Simulation summary

Crystal & Space group & System & Functional & Remark & Result \\
\hline
gas-phase reaction Hf(NEtMe)4 + H2S → Hf(NEtMe)3(SH) + HNEtMe & - & - & ωB97M-V//PBE0-D3(BJ) & not checked against measurements; the barrier from the reactants' complex may be much higher & one-step barrier height in enthalpy at 298 K with respect to the free reactants 7.7 kJ mol⁻¹; apparent Gibbs free energy barrier of the single step at 298 K and 1 bar, relative to infinitely separated reactants 56 kJ mol⁻¹; apparent Gibbs free energy barrier of the single step at 500 K and 1 bar, relative to infinitely separated reactants 90 kJ mol⁻¹; apparent Gibbs free energy barrier of the single step at 700 K and 1 bar, relative to infinitely separated reactants 124 kJ mol⁻¹ \\
aqueous [MoOF3(OH)2]²⁻ & - & octahedral, doublet & ωB97M-V/SMD//B3LYP-D4 with no outer waters & - & HOMO energy -8.168 eV; LUMO energy (may be a diffuse state) 0.928 eV; ΔE$_{solv}$ (continuum model) -890.2 kJ mol⁻¹; electric dipole moment μ (centre-of-mass origin) 4.42 D \\
HfN & Fm-3m & Ni migration by the vacancy mechanism, on N's site, paired with a vacancy of N & RPBE on r2SCAN geometries & not checked against measurements & vacancy–solute binding energy, positive for attraction 0.10 eV \\
gaseous OsO4 & - & name: osmium tetroxide & r2SCAN-D4//ωB97X-D3(BJ) & - & IE_v 12.55 eV \\
pair of neutral Co and Lu atoms in vacuum & - & collision: head-on, energy: CM frame, electronic state: lowest found & scalar-relativistic CCSD(T) & not checked against measurements; less sure, as one determinant describes the pair poorly & minimum internuclear distance at a collision energy of 3 eV 1.573 Å; minimum internuclear distance at a collision energy of 10 eV 1.431 Å; minimum internuclear distance at a collision energy of 30 eV 1.254 Å; minimum internuclear distance at a collision energy of 100 eV 1.034 Å; minimum internuclear distance at a collision energy of 300 eV 0.836 Å \\
α-cristobalite SiO$_2$(101) surface with 4.9 single silanol groups per nm² & - & Hf atom (in Cl3H2Hf2O3; bonded to 3 O, and to 2 O of the surface) of the adsorbed product of the step Hf-O-H* + HfCl4 → Hf-O-HfCl3* + HCl (earlier: HfCl4 binds at O-H and loses Cl as HCl, then H2O replaces the grafted group's Cl with OH, releasing HCl (three times)), surface coverage 0.61 nm⁻² & r2SCAN on r2SCAN+rVV10 geometries & the product may have lower forms & Hf Bader charge (ground state) 2.62 e; final-state Bader charge of Hf, including the core-hole charge 2.79 e; adsorbate's uptake of Bader electrons in response to core ionisation (overstates the charge transfer) 0.32 \\
electron-impact cracking of CrOBr$_3$ gas to CrBr$_3$⁺ + O + 2e⁻ & - & - & ωB97M-V//ωB97X-D3(BJ) & not checked against measurements; unsure, as CCSD(T) disagrees; a ground state's spin is unsure; spin-contaminated & reaction threshold energy from thermochemistry at 0 K 13.63 eV \\
amorphous Al$_2$O$_3$ surface with an OH density of 7.2 nm⁻² & - & MoO2Cl2 adsorbed on a full inhibitor layer of butyltrihydroxysilane (bound by Si(nBu)(OH)3 + OH* → SiC4H11O3* + H2O; 3.6 per nm²), supercell area of 1.11 nm² & rev-vdW-DF2//r2SCAN+rVV10 & not checked against measurements; includes a rearrangement of the surface; one patch of a glass that a learned potential made; the slab has a lower form & adsorption energy of the intact molecule, negative when bound -0.43 eV \\
Mo2N & I41/amd & dissolved Ta, rich limits set by the pure elements or spontaneous vacancies, ignoring other compounds & DFT (r2SCAN) & this method missed its lab check; the host's order may not be its lowest; the perfect host can distort, which makes this less sure; this route is in doubt & activation energy for Mo-vacancy-mediated diffusion at equilibrium under Mo-rich conditions, referenced to the most stable site 2.66 eV; Q (V_Mo mechanism, equilibrium, N-rich, from the most stable site) 2.64 eV \\
monoclinic ZrO$_2$(-111), hydroxylated (4.5 bridging OH per nm²) & - & reaction O-H* + Zr(NMe2)4 → O-Zr(NMe2)3* + HNMe2 (Zr(NMe2)4 = tetrakis(dimethylamido)zirconium) at a full inhibitor layer of (dimethylamino)trimethylsilane (bound by SiMe3(NMe2) + H* → SiC3H9* + C2H7N; 3.0 per nm²), supercell area of 1.33 nm² & r2SCAN+rVV10 & not checked against measurements & reaction energy to the adsorbed products, relative to the separated reactants 2.63 eV; ΔE$_r$ for non-interacting reactants going to non-interacting products 1.38 eV \\
gaseous TaI2 & - & - & PBE0-D3(BJ) & a ground state's spin is unsure & μ 0.00 D; HOMO level -5.99 eV; computed energy difference between the LUMO and the HOMO 3.08 eV; zero-point energy (ZPE) 2.6 kJ mol⁻¹; entropy at 298 K and standard pressure 338 J/(mol K); strongest infrared absorption peak, harmonic wavenumber 230 cm-1 \\
elemental tantalum (Ta) & Im-3m & interstitial Cl atom (Cl$_\text{i}$), Cl at its preferred site, with 6 Ta in its coordination shell & DFT (r2SCAN) & rough, from a coarse k-mesh & relaxation volume 18.7 Å^3 \\